Computed values

Crystal  Symmetry  System  Functional  Remark  Calculated largest energy gap near the Fermi level [eV]  Calculated E_LUMO − E_HOMO [eV]
orthorhombic YAsS  Pnma  substitutional Se on the S site, 1/16 substitution  CAM-B3LYP  doubtful: the cells may be in different spin or electronic states, so their differences needn't come from the stated change  1.996  1.996
LiNbO3-type zinc metagermanate  -  substitutional S on the O site, 1/24 substitution  DD-r²SCANH  -  3.719  3.719